1. rock-salt ZrC (space group Fm-3m), (001)-oriented surface, 14.0-Å-thick slab: WC work function φ 4.06 eV; vs measured: ZrC (Fm-3m): work function 3.8 eV